Within r2SCAN meta-GGA, tetragonal La3Ti2N6 (space group No. 139) is found to have a net magnetization of 0.00 μB/atom.
monoclinic LiVO3 (space group C2/c) was studied in r2SCAN meta-GGA, where its net magnetization equals 0.00 μB/atom.
triclinic KLi3SiO4 (space group No. 1) was studied in r2SCAN meta-GGA, where its net magnetization equals 0.00 μB/atom.
K2PtF6 (space group P-3m1) was studied in r²SCAN+rVV10, where its net magnetization equals 0.00 μB/atom.
hexagonal ThRu3B2 (space group No. 191) was studied in r²SCAN+rVV10, where its net magnetization equals 0.00 μB/atom.
Within r2SCAN meta-GGA, B2 PdAl (space group No. 221) is found to have a net magnetization of 0.00 μB/atom.
Within r²SCAN+rVV10, Ba2InN (space group Cmcm) is found to have a net magnetization of 0.00 μB/atom.
rhombohedral Pd4Pb5 (space group No. 166) was studied in r2SCAN meta-GGA, where its net magnetization equals 0.00 μB/atom.
Within r2SCAN meta-GGA, CoAlO3 (space group R3c) is found to have a net magnetization of 0.00 μB/atom.
hexagonal LaPtSb (space group No. 194) was studied in r2SCAN meta-GGA, where its net magnetization equals 0.00 μB/atom.
trigonal ScGa3N4 (space group No. 156) was studied in HSE06 hybrid DFT, where its net magnetization equals 0.00 μB/atom.
Ac2BiTe (space group R-3m) was studied in r2SCAN meta-GGA, where its net magnetization equals 0.00 μB/atom.
PrCuGaGe2 (space group I4mm) was studied in r2SCAN meta-GGA (remark: 4f moments left out), where its net magnetization equals 0.00 μB/atom.
Within r²SCAN+rVV10, triclinic TlBiF8 (space group No. 2) is found to have a net magnetization of 0.00 μB/atom.
Within r2SCAN meta-GGA, Ni2In-type CaH2 is found to have a net magnetization of 0.00 μB/atom.
Within r²SCAN+rVV10, monoclinic Na2Sn2S3 (space group No. 15) is found to have a net magnetization of 0.00 μB/atom.